Computed values

AuInCu6S4 (No. 148), under biaxial strain of -1.5% in the (10-10) plane by DFT-PBEsol -> unit-cell edge length c 20.02 angstrom
RbCs2AsBr6 (No. 225), under biaxial strain of +1.5% in the (001) plane by DFT-PBEsol -> CBM effective mass 0.47 mₑ